With r2SCAN, we obtain for titanium incorporated on the indium sublattice in cubic In2O3 (on the 24d site with 6 O neighbours at a mean 2.19 Å) (remark: this charge state isn't settled) a shortest Ti–O bond length, q = +1 of 1.95 angstrom and a displacement of Ti from the lattice site in charge state +1 of 0.02 angstrom. Calculations on interstitial Ti in ZrO2 [P42/nmc] with DD-RSH-CAM (remark: this charge state isn't settled) yield a shortest Ti–O bond length, q = +4 of 1.89 angstrom, a shortest Ti–O bond length, q = +2 of 2.08 angstrom, a shortest Ti–O bond length, q = +1 of 2.14 angstrom and a shortest Ti–O bond length, q = 0 of 2.14 angstrom.